Simulation summary

crystal & symmetry & theory & computed electronic band gap [eV] \\
\hline
K2MgGeS4 & I-42m & DFT-PBEsol & 2.8 \\
Pb4CdSeS2Te2 & C2/m & DFT (LDA) & 0.6 \\
copper(II) tetracyanidoborate & C2/m & rVV10 & 1.0 \\
CaCu4Zn2 & I4/mmm & SCAN & 0.0 \\